Computed values

cubic Rh (Fm-3m), substrate-free layer, 1.21 nm thick, parallel to the (110) plane, slab of 9 atomic layers, ordered F adlayer (9.8 atoms/nm²) on the top surface; r2SCAN meta-GGA (remark: magnetic here, unlike the bulk, perhaps spuriously); adsorbate height h_F measured from the film's topmost atom: 1.57 angstrom; shortest F–Rh adsorbate–substrate distance: 2.07 angstrom